First-principles data

NaPmO2 in R-3m, rhombohedral | r²SCAN | crystal density: 5.52 g/cm3
Nb8Fe15Ru in R-3m, rhombohedral | GGA-PBEsol | crystal density: 9.17 g/cm3 | decomposition energy ΔE_d (compound minus competing phases): 21 meV/atom | DOS(E_F): 1.35 per eV per atom
(116)-oriented ThCr2Si2 surface in I4/mmm, tetragonal | r²SCAN | workfunction: 3.83 eV
FeTi5O12 in F222 | r2SCAN+U | enthalpy of formation: -2.93 eV atom⁻¹
Na2Ti3N4 in P-3m1, trigonal | r²SCAN | mean atomic volume: 12.1 Å³/atom
V2SiSe5 in P21/m | r²SCAN | crystal density: 4.85 g/cm3 | decomposition energy ΔE_d (compound minus competing phases): 11 meV/atom | cohesive energy: 4.14 eV atom⁻¹
(112)-oriented Zr6MnRu3Al2O2 surface in Imm2, orthorhombic | r²SCAN | surface formation energy: 2.02 J/m²
Ni2Au2Se5 in P21/m | r2SCAN+rVV10 | crystal density: 8.23 g/cm3 | decomposition energy ΔE_d (compound minus competing phases): 36 meV/atom | cohesive energy: 3.65 eV atom⁻¹ | DOS(E_F): 0.27 per eV per atom
BiNbSb2Te6 in P312 | r2SCAN+rVV10 | mean atomic volume: 31.8 Å³/atom
Cr2NbN2 in C2/m | r2SCAN+rVV10 | net magnetic moment μ: 0.00 Bohr magnetons per atom
Fe11O16 in Cc, monoclinic | r2SCAN+U | enthalpy of formation: -1.62 eV atom⁻¹
Be15AlSb5O28 in R3m, rhombohedral | r²SCAN | crystal density: 4.40 g/cm3 | decomposition energy ΔE_d (compound minus competing phases): 14 meV/atom | cohesive energy: 5.58 eV atom⁻¹
CsCr2OsO6 in P6322, hexagonal | r2SCAN+U | crystal density: 5.26 g/cm3 | decomposition energy ΔE_d (compound minus competing phases): 16 meV/atom
MnFeSbO6 in P21/c, monoclinic | r2SCAN+U | net magnetic moment μ: 0.00 Bohr magnetons per atom
(100)-oriented metaboric acid surface in P212121, orthorhombic | r2SCAN+rVV10 | surface formation energy: 0.42 J/m²
TiV2O4 in P63mc, hexagonal | r2SCAN+U | calculated E_g: 1.38 eV
NiScRhO5 in P21/c | r2SCAN+U | crystal density: 5.69 g/cm3 | decomposition energy ΔE_d (compound minus competing phases): 105 meV/atom | DOS(E_F): 0.28 per eV per atom
Th2W2O7 in Fd-3m, cubic | r2SCAN+U | elastic shear modulus: 87 GPa | Young's modulus of elasticity: 228 GPa
lithium trivanadate in P21/m, monoclinic | r2SCAN+rVV10 | net magnetic moment μ: 0.00 Bohr magnetons per atom
(100)-oriented Mn2Cu surface in Fmmm, orthorhombic | r²SCAN | workfunction: 3.80 eV
V7Mn5C4 in P4/mmm, tetragonal | r²SCAN | mean atomic volume: 11.2 Å³/atom
Ba3Zn3N4 in C2/m, monoclinic | r²SCAN | net magnetic moment μ: 0.00 Bohr magnetons per atom
Li2Cu3O4 in C2/m, monoclinic | r2SCAN+U | maximum local moment m_max: 0.65 Bohr magnetons | saturation magnetisation μ_0M_s: 0.00 T | FM stabilisation energy against the most favourable competing order: -23 meV per magnetic atom
Ni3MnFe2O8 in Imma | r2SCAN+U | crystal density: 5.45 g/cm3 | decomposition energy ΔE_d (compound minus competing phases): 13 meV/atom